First-principles data

[r2SCAN+rVV10] bare (0001) face of ruthenium, reaction Ru(tmm)(CO)3 → C7H5O3Ru* + H* (by C-H scission; Ru(tmm)(CO)3 = tricarbonyl(trimethylenemethane)ruthenium) at a full inhibitor layer of FC6H4NH2 (bound by FC6H4NH2 → C6H5NF* + ½ H2; 2.5 per nm²), less one molecule per cell,, A = 1.57 nm² per cell: Bader atomic charge of the Ru atom taking part in the reaction, at the transition state = 0.10 e, Bader atomic charge of the C atom taking part in the reaction, at the transition state = -0.33 e, Bader atomic charge of the H atom taking part in the reaction, at the transition state = -0.03 e